Simulation summary

Compound; Theory; Remark; Result
TbN(100)/Si(100); r²SCAN+rVV10 with HSE06 band edges; 4f levels left out; "barrier height for holes going from TbN to Si -0.520 eV; barrier height for electrons going from Si to TbN -0.907 eV"
MgTe2(100)/MgCN2(01-12); r²SCAN+rVV10 with HSE06 band edges; -; "barrier height for holes going from MgTe2 to MgCN2 1.78 eV; barrier height for electrons going from MgCN2 to MgTe2 -1.51 eV"
RbBr(110)/TaRuSb(110); r²SCAN+rVV10 with HSE06 band edges; -; "barrier height for holes going from RbBr to TaRuSb -3.70 eV; barrier height for electrons going from TaRuSb to RbBr 0.417 eV"
Fdd2 PtF4(100) on P63/mmc AgCoO2(0001); r²SCAN+rVV10 with HSE06 band edges; -; "barrier height for holes going from PtF4 to AgCoO2 0.142 eV; barrier height for electrons going from AgCoO2 to PtF4 0.649 eV"
Te3SeO8(001)/BiNbO4(110); r²SCAN+rVV10 with HSE06 band edges; -; "barrier height for holes going from Te3SeO8 to BiNbO4 0.696 eV; barrier height for electrons going from BiNbO4 to Te3SeO8 0.472 eV"
InGa3N4(010) [wurtzite (11-20)]/AlGaN2(100) [wurtzite (11-20)]; r²SCAN+rVV10 with HSE06 band edges; -; "barrier height for holes going from InGa3N4 to AlGaN2 0.691 eV; barrier height for electrons going from AlGaN2 to InGa3N4 -1.51 eV"
AgGaS2(101)/Y3Al5O12(110); r²SCAN+rVV10 with HSE06 band edges; -; "barrier height for holes going from AgGaS2 to Y3Al5O12 1.95 eV; barrier height for electrons going from Y3Al5O12 to AgGaS2 -2.03 eV"
I4/mmm SrO2(001) on Fd-3m ZnAl2S4(100); r²SCAN+rVV10 with HSE06 band edges; -; "barrier height for holes going from SrO2 to ZnAl2S4 -0.475 eV; barrier height for electrons going from ZnAl2S4 to SrO2 0.817 eV"
MgF2(100)/Bi2Te3(0001); r²SCAN+rVV10 with HSE06 band edges; -; "barrier height for holes going from MgF2 to Bi2Te3 -6.06 eV; barrier height for electrons going from Bi2Te3 to MgF2 3.31 eV"
Cc Cu2SiSe3(010) on F-43m CdTe(110); r²SCAN+rVV10 with HSE06 band edges; -; "barrier height for holes going from Cu2SiSe3 to CdTe 0.121 eV; barrier height for electrons going from CdTe to Cu2SiSe3 0.243 eV"
Pnma SrZnO2(001) on F-43m BAs(111)B; r²SCAN+rVV10 with HSE06 band edges; -; "barrier height for holes going from SrZnO2 to BAs -3.46 eV; barrier height for electrons going from BAs to SrZnO2 -1.36 eV"
RbAgO(101)/ScAlN2(100) [wurtzite (11-20)]; r²SCAN+rVV10 with HSE06 band edges; -; "barrier height for holes going from RbAgO to ScAlN2 0.939 eV; barrier height for electrons going from ScAlN2 to RbAgO -0.390 eV"
Mg2GeO4(110)/ZnAl2O4(110); r²SCAN+rVV10 with HSE06 band edges; -; "barrier height for holes going from Mg2GeO4 to ZnAl2O4 -0.791 eV; barrier height for electrons going from ZnAl2O4 to Mg2GeO4 -1.58 eV"
Cu2GeS3(010)/TiNiSn(110), lattice match 2; r²SCAN+rVV10 with HSE06 band edges; -; "barrier height for holes going from Cu2GeS3 to TiNiSn -0.250 eV; barrier height for electrons going from TiNiSn to Cu2GeS3 0.385 eV"
HfSe2(0001)/TeO2(110); r²SCAN+rVV10 with HSE06 band edges; -; "barrier height for holes going from HfSe2 to TeO2 -0.0223 eV; barrier height for electrons going from TeO2 to HfSe2 -3.15 eV"
CuInS2(110)/GaSb(110); r²SCAN+rVV10 with HSE06 band edges; -; "barrier height for holes going from CuInS2 to GaSb -0.733 eV; barrier height for electrons going from GaSb to CuInS2 -0.159 eV"
P-6m2 GaSe(0001) on I4/mmm BaO2(110), fit 2; r²SCAN+rVV10 with HSE06 band edges; -; "barrier height for holes going from GaSe to BaO2 -0.221 eV; barrier height for electrons going from BaO2 to GaSe -2.30 eV"
GaAs(110)/NdScO3(100); r²SCAN+rVV10 with HSE06 band edges; 4f levels left out; "barrier height for holes going from GaAs to NdScO3 3.04 eV; barrier height for electrons going from NdScO3 to GaAs -1.77 eV"
Ba2SnO4(001)/SrN6(001), lattice match 2; r²SCAN+rVV10 with HSE06 band edges; -; "barrier height for holes going from Ba2SnO4 to SrN6 1.35 eV; barrier height for electrons going from SrN6 to Ba2SnO4 0.859 eV"
hexagonal CdSe(0001)A/CaMg2As2(0001); r²SCAN+rVV10 with HSE06 band edges; -; "barrier height for holes going from CdSe to CaMg2As2 -1.01 eV; barrier height for electrons going from CaMg2As2 to CdSe -1.40 eV"
R-3m NaHoS2(0001) on Cmcm InPO4(010); r²SCAN+rVV10 with HSE06 band edges; 4f levels left out; "barrier height for holes going from NaHoS2 to InPO4 3.73 eV; barrier height for electrons going from InPO4 to NaHoS2 2.31 eV"
F-43m AlAs(100) on P43212 ZnP2(001); r²SCAN+rVV10 with HSE06 band edges; -; "barrier height for holes going from AlAs to ZnP2 0.510 eV; barrier height for electrons going from ZnP2 to AlAs 0.364 eV"
CoCr2O4(110)/monoclinic Al2O3(100), lattice match 2; r²SCAN+rVV10 with HSE06 band edges; -; "barrier height for holes going from CoCr2O4 to Al2O3 1.20 eV; barrier height for electrons going from Al2O3 to CoCr2O4 -1.59 eV"
cubic GeTe(111)/AlSb(111)A, lattice match 4; r²SCAN+rVV10 with HSE06 band edges; -; "barrier height for holes going from GeTe to AlSb 0.676 eV; barrier height for electrons going from AlSb to GeTe -0.597 eV"